Within rev-vdW-DF2, Co incorporated on the Mn sublattice in H₂MnO₂ in C2/m (on 1 of 6 sublattice sites) is found to have an a-axis length of 5.680 Å, a cell length b of 3.287 Å, a cell length c of 4.607 Å, a mean distance between the dopant and its 6 nearest neighbours of 2.132 Å and a relative change in mean atomic volume of -1.995 %.
Within r²SCAN, Sn incorporated on the Zn sublattice (site 3 of 4) in MgZnO₂ in P3m1 (on 1 of 12 sublattice sites) is found to have an a-axis length of 3.270 Å, a cell length c of 20.80 Å, a mean distance between the dopant and its 4 nearest neighbours of 2.281 Å and a relative change in mean atomic volume of 1.959 %.
Cl incorporated on the Se sublattice (site 3 of 3) in Sn₂SSe₃ in P3̄m1 (with 16.7% chlorine) was studied in PBE+D3(BJ), where its a-axis length equals 3.821 Å, its cell length c equals 23.64 Å, its mean distance between the dopant and its 3 nearest neighbours equals 2.845 Å and its relative change in mean atomic volume equals 0.434 %.
Within PBE+D3(BJ), Si incorporated on the Sb sublattice in Sb₂Te₃ in R3̄m (on 1 of 14 sublattice sites) is found to have an a-axis length of 4.236 Å, a cell length c of 29.90 Å, a mean distance between the dopant and its 6 nearest neighbours of 2.893 Å and a relative change in mean atomic volume of -1.465 %.
Within PBE, SiGe in Cm is found to have an a-axis length of 13.16 Å, a cell length b of 3.967 Å and a cell length c of 5.612 Å.
Within r²SCAN, Sb incorporated on the Sn sublattice in Si₄Sn₃Ge in P4̄3m (with 16.7% antimony) is found to have an a-axis length of 5.911 Å, a mean distance between the dopant and its 4 nearest neighbours of 2.639 Å and a relative change in mean atomic volume of 0.617 %.
Within PBE, SiSn in Pmm2 is found to have an a-axis length of 4.261 Å, a cell length b of 4.298 Å and a cell length c of 12.16 Å.
NaLiNb₂O₆ in R3 was studied in PBE, where its a-axis length equals 5.393 Å and its cell length c equals 14.01 Å.
Within PBEsol, Al incorporated on the Ga sublattice in A15 Nb₃Ga (on 1 of 8 sublattice sites) is found to have an a-axis length of 5.122 Å, a mean distance between the dopant and its 12 nearest neighbours of 2.866 Å and a relative change in mean atomic volume of 0.164 %.
Within LDA, Ti₄Si₃Ge in Cmmm is found to have an a-axis length of 7.188 Å, a cell length b of 8.399 Å and a cell length c of 3.742 Å.
Within rVV10, W₄SeTe₇ in Pm is found to have an a-axis length of 6.173 Å, a cell length b of 3.565 Å, a cell length c of 14.18 Å and a conventional-cell β of 90.03 deg.
Within r²SCAN, As incorporated on the P sublattice (site 2 of 3) in TaNbMo₄P₆ in Cm (on 1 of 12 sublattice sites) is found to have an a-axis length of 11.35 Å, a cell length b of 6.470 Å, a cell length c of 5.675 Å, a mean distance between the dopant and its 6 nearest neighbours of 2.545 Å and a relative change in mean atomic volume of 0.938 %.